Simulation summary

When fcc aluminum (-3.6% [111] uniaxial strain, lateral dimensions fixed) is calculated with LAK (remark: doubtful: the k-mesh, or the interpolation on it, may be too coarse), the energy relative to the unstrained cell is 12.57 meV/atom and the uniaxial stress, positive in tension is -7.904 GPa.
We ran HSE06 on L10 NiMn (remark: doubtful: it relaxed to a cell whose proportions differ from the given one's by over 8%) and found that its net magnetic moment is 0.0 μB/atom.